Simulation summary

- adsorbate-free Rh(111), surface Rh atom (bonded to 9 Rh, and to N of the adsorbate; 0.2 Å above the adsorbate-free surface's top heavy atom; one of 2 alike) beside intact adsorbed Sn(NMe2)4, adsorbed at an areal density of 1.01/nm²: RPBE ΔSCF on r2SCAN+rVV10 geometries (remark: its lab check passed, but had no case like this; partly dissociated, with a bond stretched by over 18%; at best metastable, as a reacted form is lower) Rh 3d5/2 BE (vs. EF, one-point calibration to experiment) 307.20 eV, Rh 3d5/2 binding energy shift relative to the substrate peak -0.02 eV